* a-InGaZnO₄, O atom (neighbours Ga at 1.86 Å (which has 5 O), Zn at 2.13 Å (5 O), In at 2.23 Å (6 O), In at 2.34 Å (6 O)), quenched structure 6, no defects, broadening of 1 eV, energy axis shifted so the ZnO peak matches experiment: r²SCAN with half a core hole (remark: such values missed their lab check; a learned potential made the glass) leading-edge position of the O K-edge XAS at σ_abs = 0.25 Mb 531.95 eV, E_centroid (O K-edge XAS, 528–548 eV) 538.74 eV, location of the 1st of 3 maxima in the O K-edge absorption cross-section 534.5 eV, O K-edge absorption peak energy (2nd of 3 peaks) 540.1 eV, energy of the 3rd of 3 absorption maxima at the oxygen K edge 544.5 eV
* diamond cubic Si [Fd-3m], In on Si's site, charge 0, spin 1/2, about Cs symmetry, nucleus: Si with 4 Si at 2.35 to 2.36 Å, 3.72 Å from the atom with the most spin: r²SCAN on HSE06 geometries (remark: the cell is far too small for this state) spin-up minus spin-down electron count in the atom's Voronoi cell 0.022 electrons